First-principles data

We ran PBE on Bi_Sn in hafnium tin sulfide HfSnS₄ in P-3m1, trigonal (1 out of 4) (remark: doubtful) and found that its net spin magnetic moment per cell is 0.102 Bohr magnetons and its maximum spin magnetic moment on a single atom is 0.011 Bohr magnetons.